Calculated properties

Formula; Symmetry; Theory; Bulk modulus B0 [GPa]
PdPtTe2; R3m; PET-MAD-S 1.6 (machine-learned potential); 51